Calculated properties

Within PBEsol, NaYBi (space group I4/mmm) (-4.5% biaxial strain in the (001) plane) is found to have a DOS near EF (about ±0.2 eV) of 0.582 states/eV per atom.
YAl4N5 (space group R-3m) was studied in PBEsol, where its hole conductivity effective mass (directional harmonic mean) equals 0.454 m_0.
Within LDA, Al2B2N3P (space group Pmm2) is found to have a me* of 0.38 m_0.
CuAu-I ordered InGaAs2 (space group P-4m2) was studied in MACE-MPA-0 (machine-learned potential), where its G_VRH equals 24.59 GPa, its VRH Young's modulus equals 64.30 GPa, its C11 equals 93.85 GPa, its C12 equals 23.25 GPa, its C13 equals 47.08 GPa and its C33 equals 79.32 GPa.
ordered In0.5Ga0.5S0.125Se0.875 (space group P3m1) (P = 2 GPa) was studied in LDA, where its cell volume per atom equals 23.9 Å³/atom.
AlPO4 (space group I-4) (-2.25% biaxial strain in the (001) plane) was studied in GLLB-SC, where its me* equals 0.60 m_0.
VNiSi (space group F-43m) was studied in PBE, where its cell volume per atom equals 13.7 Å³/atom.
A 2D sheet of MnBi2Te4 was studied in r²SCAN, where its EA equals 3.90 eV.
Within LDA, ordered Cd0.2Hg0.8Se (space group Imm2) is found to have a calculated energy band gap of 0.00 eV.
GeSiO4 (space group P21) (+1% uniaxial strain along [100]) was studied in MACE-MPA-0+D3(BJ) (machine-learned potential), where its cell volume per atom equals 15.7 Å³/atom.
HfMoN2 (space group P-3m1) was studied in PBE (remark: doubtful: it includes the strain energy of another functional's geometry), where its ΔEf equals -0.85 eV atom⁻¹.
Within MACE-MPA-0 (machine-learned potential), ordered Sn0.25Ge0.25Si0.5O2 (space group P3) (+0.8% equibiaxial strain in (0001)) is found to have a cell volume per atom of 18.6 Å³/atom.
Within PBEsol, GeNiSi (space group F-43m) (in the unit cell of CoNiSi) is found to have a lowest zone-center optical phonon frequency (negative if imaginary) of 293.8 1/cm.
Fe2CoNi (space group P2/m) (-2% strain applied along the [010] axis) was studied in PBEsol, where its unit-cell parameter a equals 2.414 Å, its unit cell dimension b equals 3.852 Å, its unit cell dimension c equals 4.790 Å, its ρ equals 8.757 g/cc, its mean NN distance equals 2.396 Å and its shortest Ni nearest-neighbour distance equals 2.414 Å.
trigonal tellurium (space group P3_221) was studied in PBE, where its bulk modulus B equals 21 GPa. In experiments on it, the bulk modulus is 23 GPa (measurement temperature between 1 and 300 K).
Ge7Si3 (space group R3m) (+4.5% uniaxial strain along [0001], other dimensions held) was studied in PBE, where its elastic strain energy equals 19.96 meV atom⁻¹ and its stress along the uniaxial loading direction (positive for tension) equals 5.827 GPa.